DFT results

Ag4AuPd(010) slab in #12, film thickness 6.1 Å
functional: GGA-PBEsol
remark: doubtful
density of states within about 0.2 eV of the Fermi level: 0.296 states/eV per atom

MgInSnBi in P4mm
functional: HSE06
density of states within about 0.2 eV of the Fermi level: 0.407 states/eV per atom

Zn4AuPd3(110) slab in #123, film thickness 8.2 Å
functional: r²SCAN
remark: doubtful
density of states within about 0.2 eV of the Fermi level: 0.440 states/eV per atom

Cu3Pd in #194
functional: r²SCAN+D3(BJ)
density of states within about 0.2 eV of the Fermi level: 0.326 states/eV per atom